Relaxed structures from a DFT study of Mg on Ga's site next to Te on As's site in GaAs (F-43m)

They can include metastable forms, forms that only their symmetry keeps from distorting, and reference structures, such as a clean host or a free molecule. Many lattices were held, and may come from another functional. Learned potentials proposed many of the starting structures, and made any amorphous part.

A supercell with the defect (107 As, 107 Ga, 1 Mg and 1 Te atoms), relaxed in r2SCAN:
216
Lattice="0 0 -17.0037 17.0042 0 0 0 -17.0043 0" pbc="T T T"
Ga 5.703 -16.997 -16.97
Ga 11.33 -17.002 -16.998
Ga 8.519 -14.156 -17
Ga 14.142 -14.142 -16.995
Ga 5.671 -11.333 -17.002
Ga 11.333 -11.334 -17
Ga 17.001 -11.33 -16.998
Ga 2.838 -8.498 -16.999
Ga 14.155 -8.519 -17
Ga 11.332 -5.671 -17.002
Ga 16.996 -5.703 -16.97
Ga 8.497 -2.839 -16.999
Ga 16.872 -16.873 -16.883
Mg 2.956 -2.956 -16.882
As 1.434 -15.566 -15.552
As 7.113 -15.562 -15.582
As 12.749 -15.585 -15.582
As 4.253 -12.753 -15.584
As 9.925 -12.745 -15.581
As 15.585 -12.749 -15.582
As 1.418 -9.918 -15.585
As 7.085 -9.917 -15.584
As 12.744 -9.925 -15.581
As 4.249 -7.074 -15.589
As 9.917 -7.085 -15.584
As 15.561 -7.113 -15.582
As 12.752 -4.254 -15.584
As 7.073 -4.249 -15.589
As 9.917 -1.418 -15.585
As 15.565 -1.435 -15.551
As 1.343 -4.319 -15.52
As 4.318 -1.343 -15.52
Ga 8.507 -17.002 -14.162
Ga 5.673 -14.169 -14.164
Ga 11.335 -14.167 -14.164
Ga 17.002 -14.154 -14.151
Ga 2.835 -11.333 -14.167
Ga 8.501 -11.333 -14.167
Ga 14.167 -11.336 -14.164
Ga 5.662 -8.494 -14.176
Ga 11.332 -8.501 -14.167
Ga 17.001 -8.507 -14.162
Ga 8.493 -5.663 -14.175
Ga 14.168 -5.674 -14.164
Ga 11.332 -2.836 -14.167
Ga 14.153 0.001 -14.15
Ga 2.867 -16.997 -14.135
Ga 2.801 -5.689 -14.15
Ga 16.996 -2.868 -14.135
Ga 5.688 -2.802 -14.15
As 7.087 -12.75 -12.75
As 4.253 -9.917 -12.753
As 9.918 -9.918 -12.751
As 7.083 -7.083 -12.755
As 12.749 -7.088 -12.75
As 9.917 -4.254 -12.753
As 4.249 -4.249 -12.765
As 1.418 -1.419 -12.752
As 4.255 -15.562 -12.725
As 9.922 -15.584 -12.748
As 15.586 -15.587 -12.748
As 12.753 -12.753 -12.749
As 1.419 -12.744 -12.742
As 15.583 -9.923 -12.748
As 1.414 -7.112 -12.726
As 15.561 -4.256 -12.725
As 7.111 -1.415 -12.727
As 12.743 -1.42 -12.742
Ga 5.675 -17.002 -11.331
Ga 11.334 -17.002 -11.33
Ga 2.837 -14.156 -11.319
Ga 8.503 -14.168 -11.334
Ga 14.169 -14.17 -11.332
Ga 5.671 -11.333 -11.337
Ga 11.335 -11.336 -11.334
Ga 17.001 -11.335 -11.33
Ga 2.834 -8.516 -11.322
Ga 8.499 -8.5 -11.339
Ga 14.167 -8.504 -11.334
Ga 5.662 -5.663 -11.345
Ga 11.332 -5.671 -11.337
Ga 17.001 -5.676 -11.331
Ga 2.838 -2.839 -11.34
Ga 8.516 -2.835 -11.322
Ga 14.155 -2.838 -11.319
Ga 0.004 -0.004 -11.336
As 1.416 -15.586 -9.918
As 7.089 -15.584 -9.916
As 12.754 -15.586 -9.917
As 9.92 -12.753 -9.918
As 15.585 -12.754 -9.917
As 4.256 -12.745 -9.913
As 1.415 -9.926 -9.913
As 7.087 -9.918 -9.92
As 12.752 -9.921 -9.918
As 4.253 -7.085 -9.921
As 9.918 -7.087 -9.92
As 15.584 -7.09 -9.916
As 1.418 -4.254 -9.921
As 7.085 -4.254 -9.921
As 12.744 -4.257 -9.913
As 4.253 -1.418 -9.921
As 9.925 -1.416 -9.913
As 15.585 -1.417 -9.918
Ga 2.84 -17.002 -8.508
Ga 8.508 -17.002 -8.504
Ga 0 -14.171 -8.504
Ga 5.674 -14.167 -8.503
Ga 11.337 -14.17 -8.501
Ga 2.837 -11.334 -8.505
Ga 8.503 -11.336 -8.503
Ga 14.169 -11.338 -8.501
Ga 5.671 -8.501 -8.506
Ga 11.335 -8.504 -8.503
Ga 17.001 -8.509 -8.504
Ga 2.835 -5.671 -8.505
Ga 8.501 -5.671 -8.506
Ga 14.167 -5.675 -8.503
Ga 5.671 -2.836 -8.505
Ga 11.333 -2.838 -8.505
Ga 17.001 -2.841 -8.508
Ga 14.17 -0.001 -8.504
As 4.255 -15.585 -7.089
As 9.921 -15.586 -7.084
As 15.586 -15.587 -7.086
As 7.089 -12.753 -7.085
As 12.754 -12.754 -7.084
As 1.413 -12.742 -7.096
As 4.256 -9.925 -7.093
As 9.92 -9.921 -7.086
As 15.585 -9.922 -7.084
As 1.419 -7.096 -7.094
As 7.087 -7.088 -7.089
As 12.753 -7.089 -7.085
As 4.254 -4.254 -7.086
As 9.925 -4.257 -7.093
As 15.585 -4.256 -7.089
As 1.419 -1.419 -7.095
As 7.096 -1.42 -7.094
As 12.741 -1.414 -7.096
Ga 8.505 -14.17 -5.669
Ga 14.171 -14.171 -5.667
Ga 2.842 -14.142 -5.696
Ga 0 -11.335 -5.667
Ga 5.674 -11.335 -5.671
Ga 11.337 -11.338 -5.669
Ga 2.837 -8.519 -5.682
Ga 8.503 -8.504 -5.671
Ga 14.169 -8.506 -5.669
Ga 5.673 -5.674 -5.67
Ga 11.335 -5.675 -5.671
Ga 17.002 -5.688 -5.685
Ga 2.833 -2.833 -5.679
Ga 8.519 -2.838 -5.682
Ga 14.142 -2.843 -5.696
Ga 0.005 -0.005 -5.685
Ga 5.687 0.001 -5.685
Ga 11.334 0 -5.667
As 7.089 -15.587 -4.252
As 12.752 -15.587 -4.252
As 1.409 -15.548 -4.291
As 9.921 -12.754 -4.253
As 15.586 -12.753 -4.252
As 4.255 -12.749 -4.253
As 1.416 -9.92 -4.253
As 7.089 -9.922 -4.254
As 12.754 -9.921 -4.253
As 4.255 -7.113 -4.276
As 9.922 -7.09 -4.254
As 15.586 -7.09 -4.252
As 1.434 -4.287 -4.273
As 7.113 -4.256 -4.277
As 12.749 -4.256 -4.253
As 4.286 -1.435 -4.273
As 9.919 -1.417 -4.253
As 15.547 -1.41 -4.291
Ga 2.955 -16.873 -2.965
Ga 16.872 -2.956 -2.966
Ga 0.005 -14.154 -2.829
Ga 5.687 -14.154 -2.835
Ga 11.334 -14.171 -2.834
Ga 2.84 -11.33 -2.837
Ga 8.508 -11.334 -2.837
Ga 14.17 -11.335 -2.834
Ga 0.004 -8.502 -2.83
Ga 5.675 -8.507 -2.837
Ga 11.334 -8.509 -2.837
Ga 2.867 -5.703 -2.841
Ga 8.507 -5.676 -2.837
Ga 14.153 -5.688 -2.835
Ga 5.702 -2.868 -2.842
Ga 11.33 -2.841 -2.837
Ga 8.502 -0.004 -2.83
Ga 14.153 -0.006 -2.829
As 4.318 -4.319 -1.491
Te 1.37 -1.371 -1.463
As 4.286 -15.566 -1.4
As 9.919 -15.586 -1.417
As 15.547 -15.548 -1.425
As 1.419 -12.743 -1.415
As 7.096 -12.744 -1.415
As 12.741 -12.742 -1.42
As 4.253 -9.918 -1.416
As 9.925 -9.925 -1.418
As 15.585 -9.92 -1.417
As 1.418 -7.086 -1.416
As 7.111 -7.112 -1.419
As 12.743 -7.096 -1.415
As 9.917 -4.254 -1.416
As 15.565 -4.287 -1.399
As 7.085 -1.419 -1.416
As 12.743 -1.419 -1.415
Ga 2.832 -14.159 -0.002
Ga 8.516 -8.516 0.001
Ga 5.688 -5.689 -0.032
Ga 14.159 -2.833 -0.002
